Computed values

Calculations on LaIr2B2N (I4/mmm) (+1.6% uniaxial strain along [001]) with DFT-r2SCAN yield a lowest ω_opt(Γ) (< 0 if imaginary) of 102.1 1/cm. With DFT-PBEsol, we obtain for CdZn3Hg2S5Se (Cm, monoclinic) (remark: without LO-TO splitting) a highest Γ-point phonon frequency of 317 1/cm.